Simulation summary

interstitial fluorine at the Σ = 5 (310)[001] symmetrical tilt grain boundary in fluorite-type CoSi2, solute coverage of one atom per 0.89 nm² | DFT (PBEsol) (remark: not checked against measurements) | E_seg,min (bulk interstitial reference in CoSi2, negative = bound) -2.51 eV